At the HSE06 hybrid DFT level, AlAsCd$_{2}$S$_{2}$ (Imm2, orthorhombic) shows a calculated energy band gap of 2.16 eV. At the r2SCAN meta-GGA level, LiTa6O6 (P4/mmm) shows a crystallographic density D$_{x}$ of 12.91 g/cm³, a ΔE vs. competing phases of 183 meV per atom, a cohesive energy of the solid of 7.08 eV/atom and a N(E$_{F}$) of 0.37 per eV per atom. At the r2SCAN meta-GGA level, InO$_{4}$RhSr (Pnma, orthorhombic) shows a net spin moment of 0.00 μB per atom. At the r2SCAN+U level, Cr$_{5}$La$_{5}$O$_{14}$(110) surface (C2/c, monoclinic) (remark: may be polar) shows a surface energy σ of 1.59 J m-2. At the r2SCAN+DMFT at 600 K with a fixed double counting, paramagnetic level, MnTa (I4$_{1}$/amd, tetragonal) shows an energy gap from paramagnetic DMFT of 0.0 eV, a maximum DMFT instantaneous local moment √⟨m_z²⟩ of 2.14 μ_B and a DMFT long-time local moment along one axis in the paramagnetic state, maximum over sites of 0.77 μ_B. According to PBEsol+DMFT at 600 K with a fixed double counting, paramagnetic, Ca$_{5}$N$_{2}$NiPd$_{2}$ (P4/mmm, tetragonal) (double counting: fixed, bands: pbesol, kelvin: 600) has an energy gap from paramagnetic DMFT of 0.0 eV, a m*/m$_{DFT}$ from DMFT of 4.85, a γ$_{DMFT}$ per f.u. of 72.9 mJ/(mol K²), a DMFT long-time local moment along one axis in the paramagnetic state, maximum over sites of 0.73 μ_B and a maximum DMFT instantaneous local moment √⟨m_z²⟩ of 1.07 μ_B. At the r2SCAN meta-GGA level, the (110) surface of Au2Ga3Al (Pn-3m) shows a surface energy σ of 0.98 J m-2. According to r2SCAN+rVV10, Ag2ZnSiS4 (I-4) has a crystallographic density D$_{x}$ of 4.44 g/cm³, a ΔE vs. competing phases of -13 meV per atom and a cohesive energy of the solid of 3.75 eV/atom. Measurements on Ag2ZnSiS4 (monoclinic, Pc) find a density of 4.366 g/cm³ (calculated from X-ray cell). At the r2SCAN+rVV10 level, In$_{3}$Li$_{3}$Sn$_{5}$(0001) surface (R3m, rhombohedral) shows a surface energy σ of 0.65 J m-2. According to diffusion Monte Carlo on cohesion (with LDA's fixed nodes), I$_{6}$Na$_{2}$Te (P312, trigonal) has an E$_{coh}$ (DMC) of 2.09 eV/atom. At the r2SCAN+U level, WMoO4 (Cmmm) shows an energy lowering from the trial's own spin structure to the most stable one found, whether collinear or non-collinear of 0.0 meV per magnetic atom, an energy lowering due to spin noncollinearity with the structure frozen of 0.0 meV per magnetic atom, a stabilisation energy of non-collinear magnetic order with respect to the lowest-energy collinear order of 0.0 meV per magnetic atom, a noncoplanar stabilization energy relative to the most stable coplanar or collinear spin configuration of 0.0 meV per magnetic atom, a ΔE = E(FM) − E(lowest order, noncollinear included) of 0.0 meV per magnetic atom and a net magnetization μ₀M with unconstrained spin directions of 0.66 T. At the r2SCAN+DMFT at 600 K level, Al$_{4}$B$_{4}$MgO$_{16}$V$_{3}$ (Pm, monoclinic) shows a magnetic-ion contribution to the states at the poorer edge of the DMFT gap (0 if there is no gap or a wide band sets it) of 16 %. At the r2SCAN meta-GGA level, BiPd$_{5}$ (C2/m, monoclinic) shows a crystallographic density D$_{x}$ of 12.52 g/cm³, a cohesive energy of the solid of 3.99 eV/atom and a N(E$_{F}$) of 0.444 per eV per atom. At the r2SCAN meta-GGA level, Be$_{4}$N$_{4}$Si(011) surface (Pmma, orthorhombic) shows a surface energy σ of 2.17 J m-2. At the r2SCAN+rVV10 level, As2O5 (C2/c) shows a net spin moment of 0.00 μB per atom. According to r2SCAN+rVV10, Al$_{3}$Bi$_{4}$Ta$_{3}$ (I-43d, cubic) has a cell volume per atom of 24.4 Å^3/atom. According to r2SCAN meta-GGA, Ag$_{2}$Mg$_{2}$O$_{5}$Si (P2$_{1}$/m, monoclinic) has a crystallographic density D$_{x}$ of 4.72 g/cm³, a ΔE vs. competing phases of 94 meV per atom and a cohesive energy of the solid of 4.91 eV/atom. At the diffusion Monte Carlo on cohesion (with LDA's fixed nodes, against r2SCAN) level, rock-salt SrO (Fm-3m) shows a change in cohesive energy on going from DFT to diffusion QMC of -0.13 eV/atom. According to r2SCAN+rVV10, FeGeS$_{2}$ (C222, orthorhombic) has a cell volume per atom of 20.9 Å^3/atom. According to r2SCAN meta-GGA, B$_{6}$LiMoNb (P6$_{3}$/mmc, hexagonal) has a formation energy of -0.60 eV/atom. According to r2SCAN meta-GGA, NiSi$_{2}$V (P2$_{1}$, monoclinic) has a cell volume per atom of 12.1 Å^3/atom. At the r2SCAN meta-GGA level, AlF$_{3}$ (Pnma, orthorhombic) shows an electronic dielectric permittivity ε$_{el}$ (r2SCAN meta-GGA) of 2.07. According to r2SCAN+rVV10, As$_{5}$Ca$_{8}$S (I-4, tetragonal) has a net spin moment of 0.00 μB per atom. At the r2SCAN+rVV10 level, GeSb$_{2}$Se$_{7}$ (P2$_{1}$/c, monoclinic) shows a formation energy of -0.21 eV/atom.